First-principles data

rev-vdW-DF2 predicts that MoO adsorbed on Si-terminated tetragonal MoSi2(112) precovered with 16.9 Si per nm² (1.24 nm² cell) (remark: the surface itself rearranges; the layer rearranges into a lower form than its reference; the layer has a lower arrangement that the search missed) has a shortest bond from adsorbate Mo to surface Si of 2.45 Å, a shortest bond from adsorbate O to surface Si of 1.65 Å and a Mo-O bond length within the adsorbate of 2.08 Å.